Simulation summary

Task: estimate the GGA-PBEsol result for Ti2CoNi2Si4 (11-20) (space group P3m1) (5.8-Å-thick slab).
Answer: calculated E_g 0.00 eV

Q: What does DFT-LDA give for a V(Bi)^0 center in Ca2BiAs (space group P4/mmm) (32-atom supercell)?
A: The N(E) within ~0.4 eV of E_F is 0.449 states/eV per atom.

Q: What does HSE give for a Cl(O) center in double perovskite Sr2CoNbO6 (space group Fm-3m) (substitution level 1/24)?
A: The calculated energy separation between the highest filled and lowest empty states is 0.419 eV, the total spin magnetic moment of the cell is 15 μ_B and the largest on-site spin moment is 3.183 μ_B.

Q: What does mTASK give for a V(Au)^0 center in AuAlS2 (space group P42/m) (32-atom supercell)?
A: The calculated largest eigenvalue gap in the neighborhood of the Fermi level is 4.655 eV and the calculated energy separation between the highest filled and lowest empty states is 0.029 eV.

Task: estimate the HSE result for PtPd3 (11-20) (space group P-6m2) (6.8-Å-thick slab).
Answer: calculated E_g 0.00 eV

Q: What does r²SCAN give for BaAg2SiS2Te2 (space group C2)?
A: The enthalpy of formation is -0.84 eV/atom.

Q: What does BEEF-vdW give for MgZn6Ga2 (space group Immm) (remark: doubtful: it includes the strain energy of another functional's geometry)?
A: The enthalpy of formation is 0.04 eV/atom.

Q: What does r2SCAN+rVV10 give for Br substituting for Se (site 3 of 5) in Ge8SSe7 (space group Pm) (1 in 14)?
A: The ΔE_sub is 0.60 eV.

Task: estimate the HSEsol result for MnCoPtGa (1 1 0) (space group F-43m) (8.4-Å-thick slab).
Answer: net spin moment 1.45 Bohr magnetons per atom

Q: What does r²SCAN give for a V(Ge)^0 center (next to 3 Si and 1 Sn) in Sn2Si2CGe3 (space group Cmm2) (supercell size: 32 atoms, reference: pure elements)?
A: The ΔE_f is 2.96 eV.

Q: What does r2SCAN+SOC give for Ga5NAs4 (1 0 0) (space group Imm2) (5.8-Å-thick slab)?
A: The conduction band minimum below the vacuum level is 4.52 eV.

Q: What does r²SCAN give for a Ga(Ti) center in L12 TiPd3 (substitution level 1/8) (remark: doubtful)?
A: The N(E) within ~0.4 eV of E_F is 0.277 states/eV per atom.

Task: estimate the MACE-MPA-0 (machine-learned potential) result for a V(Se)^0 center (site 1 of 2) in LaMn4Se8 (space group R-3m) (supercell size: 26 atoms, reference: pure elements).
Answer: ΔE_f 0.96 eV

Q: What does DFT-LDA give for TaNbMoMn (space group F-43m)?
A: The N(E) within ~0.4 eV of E_F is 0.697 states/eV per atom.

Task: estimate the HSE result for BaIr2GaSn (space group P4/nmm) (remark: doubtful: it includes the strain energy of another functional's geometry).
Answer: enthalpy of formation -0.51 eV/atom

Task: estimate the r2SCAN+rVV10 result for an Au(Ag) center in La4Pt3Ag (space group Pmm2) (substitution level 1/4) (remark: doubtful: it includes the strain energy of another functional's geometry).
Answer: ΔE_sub -1.28 eV